Compound; Space group; System; Method; Maximum PF/τ at 300 K [×10¹⁰ W/(m K² s)]; Maximum PF/τ at 600 K [×10¹⁰ W/(m K² s)]; Maximum PF/τ at 900 K [×10¹⁰ W/(m K² s)]
Ag2S; Cmcm; holes; HSE06 + spin-orbit coupling; 33; 79; 110